Computed values

Crystal; Method; Remark; Refractive index at 633 nm
amorphous Sn-In-Al-Ga-O (cation ratio Sn:In:Al:Ga = 44:21:20:15); r²SCAN with HSE06's shift; a learned potential made the glass; 1.997